First-principles data

gallium selenide (GaSe) [C2/m] by rev-vdW-DF2 (remark: without LO-TO splitting) -> top zone-centre optical mode 290 1/cm; vs measured: GaSe (ε, P-6m2): highest zone-centre phonon 308.6 cm⁻¹ (298 K, A1' mode, Raman)
FePI [Pmn21], -1% uniaxial deformation along [010] by revPBE (remark: without LO-TO splitting) -> top zone-centre optical mode 384 1/cm